DFT results

RhZn2Al6 in #189 / LDA (remark: doubtful) / density of states within about 0.2 eV of the Fermi level 0.361 states/eV per atom
Mg2CdZnS4 in #115 / DSH / calculated smallest direct gap 4.241 eV
FeRuSi8 in #65 / BEEF-vdW / density of states within about 0.2 eV of the Fermi level 0.365 states/eV per atom
In2Ga2SSe3 in #6, -3% biaxial strain in the (001) plane / rVV10 / calculated band gap 0.74 eV
Cs2NaGaBr6 in #225, on the lattice of Cs2NaInBr6 / PBEsol / mean electronic relative permittivity 3.440 / long-wavelength refractive index (mean over directions) 1.855 / birefringence (extraordinary less ordinary index) 0.000 / lowest optical phonon at the zone centre (negative if imaginary) 12.96 cm⁻¹
BiO2 in C2/c, -2.4% uniaxial strain along [100] / PET-OMat-S (machine-learned potential) (remark: without LO-TO splitting) / highest zone-center phonon frequency 642 cm-1
hafnium(IV) nitride in #12, -2.25% biaxial strain in the (001) plane, other dimensions held / r2SCAN (remark: doubtful) / static dielectric constant 35.2; vs measured: Hf3N4 (amorphous): static permittivity 30 (film, grown by atomic layer deposition)
Ga3Al3P2Sb4 in #156 / PBEsol / shear modulus (Hill average) 32.17 GPa / Young's modulus (Hill average) 81.77 GPa / elastic constant C11 104.3 GPa / elastic constant C12 40.23 GPa / elastic constant C13 29.29 GPa / elastic constant C33 129.7 GPa
CrB in Cmcm, +2.4% shear strain between [100] and [010] / WC / density of states within about 0.2 eV of the Fermi level 0.673 states/eV per atom / mean Fermi velocity 3.386 10⁵ m/s
WRu3Ge4 in #146 / PBEsol / volume 14.4 Å³/atom
VZnGa2 in #123 / MACE-MPA-0 (machine-learned potential) / formation energy -0.10 eV/atom
FeNiP in P-62m / PBEsol / volume 10.5 Å³/atom